- initially bare Al(111), then modified (added F: 4.8 per nm²), recoil ejection of F from the surface, kick along the outward normal to the F atom, which has 1 F-Al bond to the surface and is outermost, 0.83 nm² cell at 0 K, one trajectory after a recoil of 8.143 eV: r2SCAN molecular dynamics F height change z(6.19 fs) − z(0) 0.53 Å, F height change z(13.65 fs) − z(0) 1.06 Å, F height change z(21.34 fs) − z(0) 1.50 Å, F height change z(32.72 fs) − z(0) 2.04 Å, F height change z(46.11 fs) − z(0) 2.57 Å, F height change z(58.33 fs) − z(0) 3.02 Å